Computed values

## an extra C atom in amorphous Ru70Ta30, mean over cells, without zero-point energy
r²SCAN results
remark: not checked against measurements; for H in metallic glasses such barriers are mostly above the measured ones; a learned potential made the glass
activation energy of permeation per atom, from diamond: 1.13 eV
diffusion barrier: 1.33 eV

## reaction IrCp(CO)2* → Ir(CO)2* + (Cp)* on Ir(111) precovered with 1.9 (Cp) per nm², simulation cell of 1.61 nm² in the surface plane
RPBE//rev-vdW-DF2 results
remark: the layer has a lower arrangement that the search missed
transition-state energy relative to the gas-phase reactant: 0.28 eV
coverage-induced shift of the transition-state energy from its clean-surface value, both relative to the gas phase: 1.21 eV

## zinc-blende indium phosphide, antisite In on the P sublattice, charge +3, spin 1/2, about Cs symmetry, nucleus: P with 4 In at 2.49 to 2.57 Å, 4.51 Å from the atom with the most spin, mean of 2 alike
HSE06 results
remark: this charge is never the stable one; the isotropic part lacks core polarization
³¹P A-tensor principal component of least magnitude: 15.2 MHz
intermediate-magnitude principal value of the ³¹P hyperfine tensor: 16.8 MHz
largest-magnitude principal value of the ³¹P hyperfine tensor: 65.7 MHz

## Si(100)-(2×1):H with H–Si–Si–H dimers, surface Si atom (bonded to 4 Si, and to Ni of the adsorbate; 1.1 Å below the adsorbate-free surface's top heavy atom) beside the adsorbed product of the step Si-H* + Ni(acac)2 → Si-Ni(acac)* + Hacac, θ = 0.85 nm⁻²
PBEsol ΔSCF on r2SCAN+rVV10 geometries results
remark: its lab check passed, but had no case like this; the product may have lower forms
binding energy Eb of the silicon 2p3/2 level with respect to the vacuum level of the surface without adsorbates (calibrated to one measured line): 104.06 eV
Si 2p3/2 core-level shift with respect to the substrate line: 0.07 eV